Calculated properties

When a surface Ti atom (bonded to H and 5 N; 0.1 Å below the adsorbate-free surface's top heavy atom; one of 2 alike) beside intact adsorbed SiH3Cl on bare TiN(100) (coverage 0.86 per nm²) is calculated with PBEsol ΔSCF on r2SCAN+rVV10 geometries (remark: its lab check passed, but had no case like this; its calibration, in a metal, may not carry over; at best metastable, as a reacted form is lower), the binding energy of the Ti 2p3/2 photoemission line (zero at the Fermi level, calibrated using one measured line) is 454.73 eV.